Simulation summary

1. ScIrGa (Pnma, orthorhombic), (210) surface plane: r2SCAN adsorption energy of the undissociated CH₄ molecule with the r²SCAN meta-GGA -0.24 eV
2. MgPtTe (F-43m), (110) surface: r2SCAN adsorption energy of the undissociated CH₄ molecule with the r²SCAN meta-GGA -0.10 eV
3. Sc₃Hf₂Sn₃ (Cmcm, orthorhombic), (001) surface plane: r2SCAN adsorption energy of the undissociated CH₄ molecule with the r²SCAN meta-GGA -0.38 eV
4. In₂TiTe₄ (I-4, tetragonal), (001) surface plane: r2SCAN adsorption energy of the undissociated CH₄ molecule with the r²SCAN meta-GGA -0.06 eV
5. Ti2TaO6 (P42/mnm), (110) surface: r2SCAN adsorption energy of the undissociated CH₄ molecule with the r²SCAN meta-GGA -0.18 eV
6. MgAl₂SiN₄ (P2₁, monoclinic), (101) surface plane: r2SCAN adsorption energy of the undissociated CH₄ molecule with the r²SCAN meta-GGA -0.27 eV